First-principles data

r2SCAN + T-matrix and Boltzmann transport predicts that a N interstitial defect (N_i) in β-SiC (charge state +1, 2 unpaired electrons, free-carrier scattering neglected, defect concentration 1 × 10²⁰ cm⁻³) (remark: this method missed its lab check on dopants that give free carriers; the defect's scattering is probably a little low; leaves out scattering by the defect's spin or reorientation; may not be converged in the phonon mesh) has a κ_L reduction at 300 K of 46 % and a Δ(1/κ) at 300 K of 1.7 m K/kW.